{"compound": "orthorhombic Ga3AsN2", "space_group": "Cmc2_1, no. 36", "method": "HSE06", "mixing enthalpy with respect to P63mc GaN and P63mc GaAs [meV/atom]": 183.7}